Computed values

Formula; Case; Method; Remark; Result
thermal ALD of Ru on Ru(0001) from RuF5, then (CH3)2NNH2; doses: 10 Pa for 2 s then 100 Pa for 10 s, with 5 s purges; a mean-field microkinetic model on optB88-vdW//rev-vdW-DF2 (worse than guessing on published processes); "this model missed its lab check; no growth of Ru, with solid C favoured; that may be false, as this functional puts deposition too far uphill"; net Ru loading per cycle at T = 200 °C 0.00 atoms/nm²
thermal ALD of RuSi on Ru/Si-terminated CsCl-type RuSi(110) from Ru(EtCp)2, then SiH2Cl2; doses: 10 Pa for 2 s then 100 Pa for 10 s, with 5 s purges; a mean-field microkinetic model on rev-vdW-DF2 (worse than guessing on published processes); "this model missed its lab check; growth from the precursor alone may be false; the model has no sink for the precursor's carbon, so any that stays limits growth; some by-products' volatility is assumed; no growth of RuSi, with solid SiC favoured; that may be false, as this functional puts deposition too far uphill"; "net Ru loading per cycle at T = 400 °C 0.011 atoms/nm²; net Si loading per cycle at T = 400 °C 0.017 atoms/nm²"